r2SCAN shifted to the HSE06 gap run on RbClO4 (Pnma) finished: static refractive index n(0) = 1.54, ε∞ = 2.38, refractive index at a wavelength of 589 nm = 1.55, optical birefringence (λ → ∞) = 0.008, birefringence (λ = 589 nm) = 0.008, Abbe coefficient = 80 [measured: refractive index 1.4701 (at 589 nm)]
r2SCAN run on MgAg2 (Cmcm) finished: average volume of magnesium atoms by Bader partitioning = 6.2 Å^3, average volume of silver atoms by Bader partitioning = 23.4 Å^3